- amorphous SiO2 of low density, one H2 molecule: PBE0-D3(BJ) on r2SCAN+rVV10 geometries (remark: not checked against measurements; the glass is a bond-switching model; in some cells the top is approximate, as no saddle converged, or one of the path's saddles is unconfirmed, so the barrier may be too low) barrier to permeation (highest point of the easiest path through the glass, relative to the free gas, median over 5 cells) -0.08 eV, barrier to diffusion (highest point of the easiest path through the glass, relative to the lowest site, median over 5 cells) 0.06 eV